According to HISS, a Si₂Ge-back-bonded Ge dangling bond near the interface of SiO2 with strain-free Si0.5Ge0.5(001) (0.5 Å into the Si0.5Ge0.5 from interface 2, total charge 0, reaction: Ge-H + HCl → Ge-Cl + H2) (remark: one path at one site in one model; not checked against measurements) has an energy at the top of the reaction barrier, taking the isolated uncharged passivated site plus HCl in vacuum as zero of 1.93 eV, a final-state energy EFS measured from the neutral passivated site and gas-phase HCl at infinite separation of 0.71 eV and an E(separated products) − E(separated reactants) of 0.03 eV.

According to HISS, a N3≡Ga• dangling bond near the SiO2/Al0.25Ga0.75N polar-face interfaces (0.6 Å into the Al0.25Ga0.75N from interface 1, the metal face, (0001), of Al0.25Ga0.75N against SiO2, total charge 0, reaction: among the atoms of Ga-H + HCl, a step that breaks Ga-O, Ga-H and Cl-H and forms Al-Cl and H-H) (remark: one path at one site in one model; a more direct path may be much lower; an end point may not be fully relaxed; may include a change elsewhere in the stack; more than one step, with one saddle converged; not checked against measurements) has an energy at the top of the reaction barrier, taking the isolated uncharged passivated site plus HCl in vacuum as zero of 0.99 eV.